Simulation summary

| compound | space group | case | method | remark | result |
|---|---|---|---|---|---|
| monoclinic ZrO2 | P21/c | Fe on Zr's site, charge +1, spin 5/2, about C1 symmetry, nucleus: Fe with 6 O at 1.80 to 2.22 Å, part of the defect and with the most spin | hybrid DFT (HSE06) | - | net spin on the atom (in its Voronoi cell) 3.674 electrons; net s spin on the atom (in its PAW sphere) 0.024 electrons; net p spin on the atom (in its PAW sphere) 0.026 electrons; net d spin on the atom (in its PAW sphere) 3.590 electrons |
| beta-trisilicon tetranitride | P6_3/m | phosphorus substitutional on silicon (P_Si), charge -2, spin 1/2, about C1 symmetry, nucleus: Si with 4 N at 1.73 to 1.74 Å, 5.55 Å from the atom with the most spin | PBEsol on HSE06 geometries | this charge is never the stable one | net spin on the atom (in its Voronoi cell) 0.002 electrons |
| diamond cubic elemental silicon | Fd-3m | aluminum–gold defect pair (Al_Si–Au_Si), charge +1, spin 1/2, about Cs symmetry, nucleus: Si with 4 Si at 2.33 to 2.36 Å, 6.17 Å from the atom with the most spin, mean of 2 alike | hybrid DFT (HSE06) | - | net spin on the atom (in its Voronoi cell) 0.028 electrons; net s spin on the atom (in its PAW sphere) 0.001 electrons; net p spin on the atom (in its PAW sphere) 0.011 electrons; net d spin on the atom (in its PAW sphere) 0.002 electrons |
| 4H-SiC | P63mc | As on Si's site next to N on C's site, 4H polytype, charge +1, spin 1/2, on the hexagonal site of C and the quasi-cubic site of Si, about Cs symmetry, nucleus: C with 3 Si at 1.88 to 1.90 Å and 1 As at 1.92 Å, 1.92 Å from the atom with the most spin | r2SCAN on HSE06 geometries | - | net spin on the atom (in its Voronoi cell) 0.059 electrons |
| hafnon (hafnium orthosilicate) | - | silicon vacancy (V_Si), charge -2, spin 1, about C2 symmetry, nucleus: Si with 4 O at 1.62 to 1.63 Å, 3.4 Å from the atom with the most spin, mean of 2 alike | PBEsol on HSE06 geometries | this charge is never the stable one | net spin on the atom (in its Voronoi cell) 0.000 electrons |
| α-quartz silicon dioxide | - | gallium substitutional on silicon (Ga_Si), charge 0, spin 1/2, about C1 symmetry, nucleus: Si with 4 O at 1.60 to 1.62 Å, 4.06 Å from the atom with the most spin | PBEsol on HSE06 geometries | HSE06, which gave the structure, may spread the hole too far | net spin on the atom (in its Voronoi cell) 0.000 electrons |
| monoclinic HfO2 | P21/c | P on O's site, charge +2, spin 1/2, on the O site with 3 Hf at a mean 2.08 Å, about C1 symmetry, nucleus: Hf with 6 O at 2.03 to 2.27 Å and 1 P at 2.82 Å, 2.82 Å from the atom with the most spin | DD-PBE0 on HSE06 geometries | this charge is never the stable one | net spin on the atom (in its Voronoi cell) 0.081 electrons |
| bixbyite In2O3 | Ia-3 | Fe on In's site, charge +2, spin 3/2, on the In site with 6 O at a mean 2.18 Å, about S6 symmetry, nucleus: In with 6 O at 2.10 to 2.33 Å, 3.33 Å from the atom with the most spin, mean of 6 alike | hybrid DFT (HSE06) | - | net spin on the atom (in its Voronoi cell) 0.006 electrons; net s spin on the atom (in its PAW sphere) 0.002 electrons; net p spin on the atom (in its PAW sphere) 0.004 electrons; net d spin on the atom (in its PAW sphere) 0.001 electrons |